First-principles data

- CuAuS4 (P2_1/m): r2SCAN+rVV10 formation energy -0.11 eV/atom
- TbVO4 (I41/amd): PET-OMat corrected by r2SCAN magnitude of the mean linear thermal expansion coefficient from 300 to 1200 K 6.2 ppm/°C, thermal expansion anisotropy (α_max − α_min along the cell axes) from 300 K to 1200 K in MD with a DFT-corrected potential 7.6 ppm/°C